First-principles data

Pb₂Si₃C₅ in C2, #5 by DFT-PBE → a 10.46 angstrom, unit-cell parameter b 4.751 angstrom, length of lattice vector c 7.418 angstrom, calculated density 7.021 g/cm3, mean nearest-neighbour (NN) spacing 1.974 angstrom, β angle of the conventional unit cell 134.2 degrees
ordered In₀.₅Al₀.₅Sb in P3m1, #156 by DFT-PBEsol → a 4.483 angstrom, length of lattice vector c 21.97 angstrom
HfTi₂N₃ in I4/mmm, #139 by DFT-PBEsol → D(E) averaged from about 0.2 eV below to about 0.2 eV above EF 0.363 states/eV per atom
ordered PbS₀.₈Se₀.₂ in C2/m, #12, (100)-oriented surface, 18.5 Å thick film by revTPSS → E_vac − E_VBM 4.53 eV
WN in P63mc, (10-10) surface, 7.6 Å film by DFT-PBE → computed Eg 0.00 eV
IrNiGe₂ in Pmn2₁, #31, (100)-oriented surface, 3.6 Å thick film by DFT-PBE → specific surface energy 1.12 J/m²
TiGe₂O₆ in C2, #5, (001)-oriented surface, 17.3 Å thick film by DFT (r2SCAN) → computed Eg 4.54 eV
Cu2Sb-type manganese aluminum germanide in P4/nmm, #129, (001)-oriented surface, 5.8 Å thick film by DFT (LDA) (remark: doubtful: it includes the strain energy of another functional's geometry) → specific surface energy 1.58 J/m²